Simulation summary

* MoRu11 in R32, +1% uniaxial strain along [1-100]: GFN1-xTB (tight binding) energy relative to the unstrained cell 1.473 meV/atom, uniaxial stress, positive in tension 2.981 GPa